PBE run on PbZnSSe (space group Pmm2) finished: lowest zone-centre optic mode frequency (negative when imaginary) = 51.16 cm⁻¹, average ε∞ = 7.917, directionally averaged long-wavelength refractive index = 2.814